Al3 As2 P1 [#119], pressurized to 1 GPa / DFT-r2SCAN (remark: without LO-TO splitting) / ω_max(Γ) 440 cm^-1
Ba2AsPS6 [R3], on the lattice of Ca2AsPS6 / MACE-MPA-0+D3(BJ) (machine-learned potential) (remark: without LO-TO splitting) / ω_max(Γ) 612 cm^-1
Cr3 Mo1 Nb2 [#166], (0001) in-plane biaxial strain of +0.5% / DFT-HSE06 (remark: without LO-TO splitting) / ω_max(Γ) 395 cm^-1
Al1 As4 Ga4 P1 [#160], (0001) in-plane biaxial strain of -0.75% / PET-OMat-S+D3(BJ) (machine-learned potential) (remark: without LO-TO splitting) / ω_max(Γ) 439 cm^-1